Computed values

Tl2Ga2AlN5 in R3m by HSE06 → energy of formation 0.04 eV per atom
AgMg2GaO4 in I-42m by optPBE-vdW → energy of formation -2.11 eV per atom
NaCuMgSnSe4 in I-4 by PET-MAD-S 1.6 (machine-learned potential) → energy of formation -0.80 eV per atom
TaRu3Al2 in Cmmm by r2SCAN → energy of formation -0.77 eV per atom
ScGe2SbSe5 in P3m1 by optB88-vdW → energy of formation -0.69 eV per atom
SrSn2Te3 in P-3m1 by PET-OMat-S (machine-learned potential) → energy of formation -0.75 eV per atom
VIr3 in Pmmn by vdW-DF3-opt2 → energy of formation -0.46 eV per atom
TaW3Ni2 in Fmm2 by HSE06 → energy of formation 0.11 eV per atom